{"compound": "Si2CGe", "space_group": "Pmc21, No. 26", "system": "neutral vacancy on the germanium sublattice (V_Ge) (site 2 of 2), 32-atom cell, chemical potentials of the pure elements", "method": "GGA-PBEsol", "formation energy [eV]": 0.3}
{"compound": "HfPdNiAl", "space_group": "P-6m2", "system": "neutral Ni-on-Pd antisite, 32-atom cell, from the pure elements", "method": "optB88-vdW", "remark": "doubtful: it includes the strain energy of another functional's geometry", "formation energy [eV]": 0.2}
{"compound": "V2Te3", "space_group": "R-3c, No. 167", "system": "neutral tellurium-on-vanadium antisite defect (Te_V), 30-atom supercell, Te-rich conditions", "method": "GGA-PBEsol", "formation energy [eV]": 2.2}
{"compound": "Sn2NbS6", "space_group": "R-3, No. 148", "system": "neutral tin self-interstitial (Sn_i), 36-atom cell, chemical potentials of the pure elements", "method": "r²SCAN", "remark": "doubtful: it includes the strain energy of another functional's geometry", "formation energy [eV]": -0.1}